Calculations on lithium dichromate (Li₂Cr₂O₇) (space group P1̄, No. 2) with r2SCAN+rVV10 yield a volume of 11.2 Å³/atom. With r2SCAN, we obtain for arsenopyrite-type cobalt diantimonide a volume of 20.1 Å³/atom. With HSEsol, we obtain for In₂₃AgSb₈S₄₈ (space group Pm, No. 6) a volume of 23.4 Å³/atom. Calculations on TaScPbCaO₆ (space group R3, No. 146) with r2SCAN yield a volume of 13.0 Å³/atom. With r2SCAN+rVV10, we obtain for CdZn2O3 (space group R3m) a volume of 12.4 Å³/atom. Calculations on In₂ZnGe₃O₁₀ (space group Amm2, No. 38) with r2SCAN yield a volume of 13.0 Å³/atom. Calculations on Ir₁₃Co₅Mn₂ (space group Cm, No. 8) with r2SCAN yield a volume of 13.4 Å³/atom. Calculations on Ru₄InPb₃O₁₄ (space group C2, No. 5) (spin-restricted) with r2SCAN yield a volume of 12.3 Å³/atom. With r2SCAN, we obtain for InPtNb (space group F4̄3m, No. 216) a volume of 20.2 Å³/atom. Calculations on CuZn10Ga3Al4V6N24 (space group P1) with r2SCAN yield a volume of 11.2 Å³/atom. Calculations on Pt₂Nd₃ (space group R3̄, No. 148) with r2SCAN yield a volume of 26.5 Å³/atom. Calculations on Pd(SeO3)2 (space group P-3) with r2SCAN+rVV10 yield a volume of 12.9 Å³/atom. With HSE06, we obtain for Pd₆AsS (space group P2₁/c, No. 14) a volume of 15.6 Å³/atom. With r2SCAN+rVV10, we obtain for niobium oxytribromide (NbOBr₃) (space group P4̄2₁m, No. 113) a volume of 26.0 Å³/atom. Calculations on LiNaSbAsO₆ (space group R3, No. 146) with r2SCAN+rVV10 yield a volume of 11.3 Å³/atom. Calculations on Zr₂ScBa₂N₃ (space group P4/nmm, No. 129) with r2SCAN yield a volume of 27.0 Å³/atom. Calculations on TiSi₂O₆ (space group P4₃2₁2, No. 96) with r2SCAN yield a volume of 16.9 Å³/atom. With r2SCAN, we obtain for Os₅Gd₂NaSi₅ (space group P4/nmm, No. 129) a volume of 17.4 Å³/atom. Calculations on MgZrN2 (space group I41/amd) with r2SCAN yield a volume of 11.4 Å³/atom. Calculations on Ir₄KSb₁₂ (space group Im3̄, No. 204) with r2SCAN+rVV10 yield a volume of 24.1 Å³/atom. Calculations on SrCu2O2 (space group I41/amd) with B3LYP yield a volume of 15.5 Å³/atom. Calculations on IrScBa₂O₃ (space group Cmcm, No. 63) with r2SCAN yield a volume of 18.8 Å³/atom. With r2SCAN+U, we obtain for W₂Ti₁₃O₃₂ (space group Pmm2, No. 25) a volume of 10.8 Å³/atom. With r2SCAN, we obtain for Zn₅Pt₄ (space group I4/mmm, No. 139) a volume of 14.6 Å³/atom.